Calculated properties

When C32H28N2O6S2 in P-1, no. 2 is calculated with r2SCAN+rVV10, the ΔH_f is -0.17 eV per atom.